Calculated properties

Within r²SCAN+rVV10, a single Ru adatom on suspended graphene with a Stone–Wales (55-77) defect (where it lands, in a periodic sheet of 72 atoms) is found to have a work function on the side with the atom of 4.28 eV.
Within rev-vdW-DF2, an adlayer of CH3C on Si-terminated NiSi2(111) (1.15 nm² cell) (remark: the surface itself rearranges; lies above a mixture of thinner and denser layers in rev-vdW-DF2) is found to have an electron work function at a surface coverage of 3.5 nm⁻² of 4.14 eV and a mean Bader charge per adsorbate at 3.5 per nm² of -1.43 e.
Within r²SCAN+rVV10, pseudomorphic Cu on Pd(100) (3 monolayers) (remark: the slab's magnetism may be an artefact) is found to have a surface work function of 4.45 eV, a shortest distance between the first layer and substrate Pd atoms of 2.58 Å, a Bader partial charge per atom in the first layer of 0.13 e, a magnitude of the topmost atomic layer's Hirshfeld magnetic moment per atom (spin only) of 0.00 μ_B and a surface-layer d-band centre with respect to the Fermi level of -2.32 eV.
An unsupported Ø 0.8 nm nanowire with [110] axial orientation, made of tetragonal copper dialuminide (I4/mcm) (30 atoms per repeat, as Al20Cu10) was studied in DFT (r2SCAN) (remark: this method missed its lab check on elements' work functions), where its Φ equals 4.20 eV.
Within rev-vdW-DF2, an adlayer of tmeda on Ni(111) (1.32 nm² cell, tmeda: tetramethylethylenediamine) is found to have an electron work function at a surface coverage of 3.0 nm⁻² of 2.78 eV and a mean Bader charge per adsorbate at 3.0 per nm² of 0.01 e.
coherently strained Ti on Mg(0001) (3 monolayers) was studied in r²SCAN+rVV10, where its surface work function equals 3.85 eV, its shortest distance between the first layer and substrate Mg atoms equals 3.06 Å, its magnitude of the topmost atomic layer's Hirshfeld magnetic moment per atom (spin only) equals 2.06 μ_B and its surface-layer d-band centre with respect to the Fermi level equals 1.33 eV.
An inhibitor layer of aniline (bound by aniline → aniline*) on Pt (111), bare (1.67 nm² cell, 0.6 molecules per nm²) was studied in r²SCAN+rVV10, where its work function (WF) equals 4.74 eV.
A freestanding 0.21 nm thick membrane with (100) surface orientation, made of orthorhombic Cu3Al (Pmmn) (with the a axis shorter than b, 1 atomic layer) was studied in DFT (r2SCAN) (remark: this method missed its lab check on elements' work functions; may not be converged in k-points), where its Φ equals 4.39 eV.
A free-standing 0.44 nm diameter [110] nanowire of Ta (Im-3m) (4 atoms per repeat) was studied in PBEsol on rescaled r²SCAN geometries (remark: this method missed its lab check on elements' work functions; run without spin, though it may be magnetic), where its Φ equals 3.78 eV.
Within rev-vdW-DF2, an adlayer of atomic Br on Si/Ti-terminated C54-TiSi2(131) (axes a < b < c) (1.11 nm² cell) (remark: the surface itself rearranges) is found to have an electron work function at a surface coverage of 10.9 nm⁻² of 5.36 eV and a mean Bader charge per adsorbate at 10.9 per nm² of -0.50 e.
Within RPBE on rescaled r²SCAN geometries, a freestanding 4.05 nm thick membrane with (110) surface orientation, made of cubic copper (Fm-3m) (32 atomic layers) (remark: this method missed its lab check on elements' work functions) is found to have a Φ of 4.17 eV.
Within PBEsol on rescaled r²SCAN geometries, a freestanding 2.96 nm thick membrane with (110) surface orientation, made of cubic aluminium (Fm-3m) (21 atomic layers) (remark: this method missed its lab check on elements' work functions) is found to have a Φ of 4.09 eV.